formula & space group & method & orientationally averaged effective hole mass (harmonic average) [m_e] \\
\hline
Hg2 Mg4 S1 Se1 Te4 & C2 & PBEsol & 0.306 \\